First-principles data

Task: estimate the PBEsol result for hexagonal TiPdIn in P-62m, #189.
Answer: bulk modulus B 131 GPa

Task: estimate the HSE06 result for vanadium-site Ti (next to 3 F and 3 O) in orthorhombic V4O3F5 in Imm2, #44 (site fraction 1/12).
Answer: energy of substitution -1.00 eV

Q: What does HSE06 give for a (001) film of WAl (about 12 Å thick ({100} on the underlying cubic axes), with Pt for the outermost Al)?
A: The E_vac − EF is 5.16 eV.

Task: estimate the PET-MAD-S 1.6 (machine-learned potential) result for tetragonal Nb2RuSi2 in P4/mbm, #127.
Answer: wavenumber of the lowest-lying optical phonon at the Brillouin zone centre (negative if imaginary) 101.4 cm^-1